Within hybrid DFT (HSE06), a (011)-oriented orthorhombic Al2SrTe2Se2 surface (Cccm) (TeSe-terminated, with SrAl2 beneath, from the bulk band edges) is found to have an EA of 3.27 eV.